Calculated properties

compound & space group & case & functional & remark & electron affinity [eV] \\
\hline
NaSnF2Cl & P21/m & (110) surface, 10.0 Å film & GGA-PBEsol & - & 2.3 \\
Ga4N3As & Cm & (010) facet, 6.7 Å thick layer & HSE06 & - & 3.8 \\
SnPtS2Se2 & Cm & 2D slab, 1 layer thick & r²SCAN+D3(BJ) & doubtful & 4.6 \\
Tl2TiCl2Br4 & C2/m & (110) facet, 11.5 Å thick layer & r²SCAN & - & 5.1 \\